Calculated properties

cubic boron nitride, Si-O pair (Si_B–O_N), charge 0, Cs symmetry, atom: the defect's O, with 2 B and 1 Si as neighbours by r2SCAN meta-GGA -> maximum eigenvalue of the atom's 3×3 on-site Hessian block (all other atoms frozen) 43.5 eV/Å², on-site force constant along the intermediate principal axis (all other atoms fixed) 40.5 eV/Å², smallest eigenvalue of the on-site force-constant matrix with all other atoms held fixed 17.0 eV/Å²
o-hafnium oxide in Pca21, No. 29, Ta-N pair (Ta_Hf–N_O), charge +1, at a 3-fold site of O, C1 symmetry, atom: the defect's N, with 1 Ta, 2 Hf and 4 O as neighbours by r2SCAN meta-GGA -> maximum eigenvalue of the atom's 3×3 on-site Hessian block (all other atoms frozen) 24.1 eV/Å², on-site force constant along the intermediate principal axis (all other atoms fixed) 10.4 eV/Å², smallest eigenvalue of the on-site force-constant matrix with all other atoms held fixed 6.82 eV/Å²
gallium nitride, Sn-Li pair (Sn_Ga–Li_Ga), charge -1, Cs symmetry, atom: the defect's Li, with 4 N as neighbours by r2SCAN meta-GGA -> maximum eigenvalue of the atom's 3×3 on-site Hessian block (all other atoms frozen) 6.35 eV/Å², on-site force constant along the intermediate principal axis (all other atoms fixed) 6.04 eV/Å², smallest eigenvalue of the on-site force-constant matrix with all other atoms held fixed 5.36 eV/Å²
zinc telluride, H interstitial (H_i), charge +1, C3v symmetry, atom: the defect's H, with 1 Te and 1 Zn as neighbours by r2SCAN meta-GGA -> maximum eigenvalue of the atom's 3×3 on-site Hessian block (all other atoms frozen) 13.9 eV/Å², on-site force constant along the intermediate principal axis (all other atoms fixed) 0.36 eV/Å², smallest eigenvalue of the on-site force-constant matrix with all other atoms held fixed 0.36 eV/Å², decrease in harmonic zero-point energy on replacing hydrogen with deuterium 46 meV